Computed values

Calculations on ordered Sc0.125In0.875N in C2/m, no. 12 (uniaxially strained by -3% along [001]) with DFT-LDA (remark: doubtful: the gap is so narrow that the bands may be crossed or inverted) yield a calculated band gap Eg of 0.12 eV.